DFT results

trigonal In4B2P3Sb3 (P3m1) was studied in HSE06 (remark: doubtful: the step to a band edge, which was taken from another method's bands, may not hold here), where its computed band gap equals 0.00 eV.